First-principles data

HSE12 gives the (101̄0) surface plane of Al1 Ta1 Ti1 (P6₃/mmc, No. 194) (3.9 Å thick film) (remark: doubtful: it includes the strain energy of another functional's geometry) a surface formation energy of 2.63 J m⁻².
LDA predicts that the (100) surface plane of Au2 Cu1 In1 (I4/mmm, No. 139) (8.3 Å thick film) (remark: doubtful: it includes the strain energy of another functional's geometry) has a surface formation energy of 1.41 J m⁻².
r2SCAN gives the (010) surface plane of Ga5 Ge1 (Cmmm, No. 65) (11.9 Å thick film) a surface formation energy of 0.57 J m⁻².
r2SCAN gives the (010) surface plane of Ag1 La2 Ni1 Zn1 (P2₁/m, No. 11) (6.7 Å thick film) a surface formation energy of 1.01 J m⁻².
MACE-MPA-0 (machine-learned potential) gives the (101̄0) surface plane of Al1 Ba2 (P6̄2m, No. 189) (15.2 Å thick film) a surface formation energy of 0.31 J m⁻².
HSE06 gives the (001) surface of NiAuSn4 (P21/c) (9.9 Å film) (remark: doubtful: it includes the strain energy of another functional's geometry) a surface formation energy of 0.39 J m⁻².
r2SCAN+D3(BJ) gives the (100) surface plane of dimagnesium tricarbide (C2/m, No. 12) (14.0 Å thick film) (remark: doubtful: it includes the strain energy of another functional's geometry) a surface formation energy of 2.08 J m⁻².
PET-OMAD-S (machine-learned potential) predicts that the (110) surface plane of Ag1 Au3 Sc2 (P4mm, No. 99) (12.4 Å thick film) has a surface formation energy of 1.14 J m⁻².
PET-OMat-S (machine-learned potential) gives the (110) surface plane of Pb2 S1 Se3 Sn2 (P4mm, No. 99) (11.9 Å thick film) a surface formation energy of 0.09 J m⁻².
SevenNet-l3i5 (machine-learned potential) predicts that the (010) surface plane of Bi2 O4 Zn1 (C2/m, No. 12) (5.1 Å thick film) has a surface formation energy of 0.61 J m⁻².
PBEsol gives the (0001) surface plane of Fe6 Ga1 (R3̄m, No. 166) (5.7 Å thick film) a surface formation energy of 3.14 J m⁻².
r2SCAN gives the (112̄0) surface plane of Au1 Fe1 O6 Sr2 (R3̄, No. 148) (5.6 Å thick film) (remark: not the ground state) a surface formation energy of 0.65 J m⁻².